Simulation summary

DFT (r2SCAN) run on PdYbF6 in R-3 finished: effective DOS Nv (T = 300 K) = 1e+20 cm^-3, E(VB) − E(VB−1) in the spin channel of the valence-band maximum = 0.56 eV, energy spacing ΔE between the α- and β-spin valence-band tops = 1.14 eV
r2SCAN+rVV10 run on KYGa2I6 in R3 finished: avg. Bader vol. (K) = 22.9 Å^3, avg. Bader vol. (Y) = 16.1 Å^3, avg. Bader vol. (Ga) = 24.4 Å^3, avg. Bader vol. (I) = 53.0 Å^3
r2SCAN+rVV10 run on AgLiAt2 in P3m1 finished: average Bader charge of Li = 0.89 e, average Bader charge of Ag = 0.24 e, average Bader charge of At = -0.57 e
DFT (r2SCAN) run on IrCrCe2P2O2 in P-4m2 finished: avg. Bader vol. (Ce) = 17.6 Å^3, avg. Bader vol. (Cr) = 10.7 Å^3, avg. Bader vol. (Ir) = 20.1 Å^3, avg. Bader vol. (P) = 19.8 Å^3, avg. Bader vol. (O) = 12.1 Å^3
DFT (r2SCAN) run on CdTlK2F5 in Immm finished: electron m* (∥ a) = 0.85 mₑ, effective mass of electrons along the crystallographic b axis = 1.0 mₑ, conduction-band effective mass along c = 1.2 mₑ
hybrid DFT (HSE06) run on ZrYSe3 in C2 finished: calculated VBM–CBM gap = 0.00 eV
DFT (r2SCAN) run on SbF3 (Swarts reagent) in P212121 finished: Sb 5s orbital occupancy per atom = 1.7, occupied Sb 5s band center relative to the valence band maximum = -4.80 eV, Sb 5p orbital occupancy per atom = 1.1, occupied Sb 5p band center relative to the valence band maximum = -3.45 eV, F 2p orbital occupancy per atom = 5.6, occupied F 2p band center relative to the valence band maximum = -3.19 eV
r2SCAN+rVV10 run on Nb2MoSe4S2 in R3m finished: S 3p orbital occupancy per atom = 4.3, occupied S 3p band center relative to the Fermi level = -3.94 eV
DFT (r2SCAN) run on Pd3SrO4 in Pm-3n finished: localized surface plasmon resonance quality factor −ε1/ε2 at 633 nm = 0.01, solar-weighted absorptance of an optically thick sample = 60 %, luminous transmittance of a 10 nm thick film = 48 %, average interband ε₂ between 800 and 2500 nm = 12
DFT (r2SCAN) run on Au2Hf in I4/mmm finished: local magnetic moment on Hf = 0.09 Bohr magnetons
DFT (r2SCAN) run on GaCr2 in I4/mmm finished: G = 95.6 GPa, elastic modulus (E) = 217 GPa, Poisson's ratio ν = 0.13, density = 7.09 g/cm³, bulk modulus of elasticity = 97.3 GPa, AU = 0.54
r2SCAN+rVV10 run on In4SbTe3 in I4/mmm (remark: metallic, and in good metals electrons carry most of the heat) finished: Pugh's ratio B/G = 2.26, longitudinal sound velocity = 3.49 km s⁻¹, transverse sound velocity = 1.84 km s⁻¹, mean sound velocity vm = 2.06 km s⁻¹, ΘD = 199 K, κ_min = 0.42 W/(m K)
DFT (r2SCAN) run on Ga4AgSr2Ge3 in P-4m2 finished: interband part of Im ε(ω) at a photon energy of 3 eV = 17, interband part of Im ε(ω) at a photon energy of 5 eV = 6.0
hybrid DFT (HSE06) run on rock-salt RbBr in Fm-3m finished: calculated VBM–CBM gap = 5.53 eV [measured: band gap 7.2 eV (rock salt, mostly low-temperature values)]
DFT (r2SCAN) run on AlCa4Ge3 in Pmm2 finished: avg. Bader vol. (Ca) = 15.6 Å^3, avg. Bader vol. (Al) = 31.1 Å^3, avg. Bader vol. (Ge) = 36.9 Å^3
DFT (r2SCAN) run on Cu in P6/mmm finished: lightness (L*) = 87, CIELAB a* = -2, b* coordinate in CIELAB colour space = 4, chroma in the CIE L*a*b* colour space = 4
r2SCAN+rVV10 run on C8H12Cu2O8P2 in P21/c finished: density of states effective mass for electrons = 7.7 mₑ, effective DOS Nc (T = 300 K) = 5.4e+20 cm^-3, energy difference from the first conduction band to the next with the same spin = 0.02 eV, exchange splitting between the conduction band minima of the two spin channels = 0.10 eV, valence-band hole effective mass = 4.5 mₑ, valence-band density-of-states effective mass = 2.7 mₑ
DFT (r2SCAN) run on PuURb2O6 in Fm-3m finished: effective DOS Nv (T = 300 K) = 3.1e+20 cm^-3, E(VB) − E(VB−1) in the spin channel of the valence-band maximum = 0.11 eV, energy spacing ΔE between the α- and β-spin valence-band tops = 1.21 eV
DFT (r2SCAN) run on AgMg3Y2 in Pmm2 finished: Y 4d orbital occupancy per atom = 2.5, occupied Y 4d band center relative to the Fermi level = -1.30 eV, Ag 4d orbital occupancy per atom = 9.8, occupied Ag 4d band center relative to the Fermi level = -4.96 eV
DFT (r2SCAN) run on CuNi3Sr2Ge4 in P-4m2 finished: Ni 3d orbital occupancy per atom = 8.9, occupied Ni 3d band center relative to the Fermi level = -1.88 eV, Cu 3d orbital occupancy per atom = 9.7, occupied Cu 3d band center relative to the Fermi level = -3.41 eV, Ge 4s orbital occupancy per atom = 1.6, occupied Ge 4s band center relative to the Fermi level = -8.70 eV
r2SCAN+rVV10 run on La2SI2 in R-3m finished: lightness (L*) = 53, CIELAB a* = 4, b* coordinate in CIELAB colour space = 17, chroma in the CIE L*a*b* colour space = 17
DFT (r2SCAN) run on Ga2Al2GeO8 in C2/m finished: C44 = 94.4 GPa, C55 = 87.1 GPa, C66 = 116 GPa, C15 = -36.8 GPa, C25 = -16.7 GPa, C35 = -21.8 GPa
DFT (r2SCAN) run on Hf2NiSn in P21/m, 119Sn Mössbauer spectrum finished: Sn IS vs. CaSnO3 or SnO2 = 1.67 mm/s, Sn quadrupole splitting = -0.68 mm/s, main component Vzz of the EFG tensor at Sn = 7.98 ×10²¹ V/m², tin electric field gradient (EFG) asymmetry parameter = 0.43
r2SCAN+rVV10 run on RhK4SbCl12 in P4/mmm finished: splitting of the top two valence bands = 0.13 eV
hybrid DFT (HSE06) run on Ir2RuNi2 in Immm finished: calculated VBM–CBM gap = 0.00 eV
DFT (r2SCAN) run on SnNi3 in Pmmn finished: worst-axis ρ0λ = 13.3 ×10⁻¹⁶ Ω m²
r2SCAN+rVV10 run on BiSbOSe2 in P4/nmm finished: main component Vzz of the EFG tensor at Bi = -5.51 ×10²¹ V/m², bismuth electric field gradient (EFG) asymmetry parameter = 0.00, Bi NQCC (absolute value) = 56.2 MHz, highest zero-field quadrupole resonance frequency of the Bi nuclei = 9.36 MHz, main component Vzz of the EFG tensor at Sb = -12.1 ×10²¹ V/m², antimony electric field gradient (EFG) asymmetry parameter = 0.00
DFT (r2SCAN) run on AlHf4C2Te in P-6m2 finished: atomic volume = 17.1 Å3/atom
DFT (r2SCAN) run on Ir6WTi in P-6m2 finished: average interband ε₂ between 800 and 2500 nm = 30
DFT (r2SCAN) run on ZnGeTeO6 in P312 finished: Ge NQCC (absolute value) = 10.9 MHz, highest zero-field quadrupole resonance frequency of the Ge nuclei = 1.82 MHz, main component Vzz of the EFG tensor at Te = 4.63 ×10²¹ V/m², tellurium electric field gradient (EFG) asymmetry parameter = 0.00, main component Vzz of the EFG tensor at O = -12.1 ×10²¹ V/m², oxygen electric field gradient (EFG) asymmetry parameter = 0.60
DFT (r2SCAN) run on Fr2HF4 in P4/mmm finished: maximum sphere-projected spin moment = 0.48 Bohr magnetons
DFT (r2SCAN) run on Ga2GeV12S24 in Imm2 finished: electron m* (∥ a) = 1.8 mₑ, conduction-band effective mass along c = 3.6 mₑ, effective mass of electrons along the crystallographic b axis = 4.3 mₑ